Hf-doped rutile TiO2 (5 Hf replacing Ti in 8 formula units), single SQS, zero stress, space group Imm2, ideal rutile axes with a ≤ b
functional: PBEsol on r2SCAN+rVV10 geometries
remark: not checked against measurements
average hafnium Born charge along a: 5.57 e
average Hf Born charge Z* parallel to b: 5.57 e
mean cc component of the Born effective charge tensor of Hf: 6.57 e
average titanium Born charge along a: 5.44 e
average Ti Born charge Z* parallel to b: 5.44 e
mean cc component of the Born effective charge tensor of Ti: 6.75 e

a (111) superlattice of perovskite SrTiO3 and SrHfO3, 3 and 1 cation planes in turn, stress-free, space group P-1, pseudocubic axes a ≤ b ≤ c
functional: PBEsol on r2SCAN+rVV10 geometries
remark: not checked against measurements
average hafnium Born charge along a: 6.60 e
average Hf Born charge Z* parallel to b: 6.61 e
mean cc component of the Born effective charge tensor of Hf: 6.65 e
average oxygen Born charge along a: -3.12 e
average O Born charge Z* parallel to b: -3.10 e
mean cc component of the Born effective charge tensor of O: -3.14 e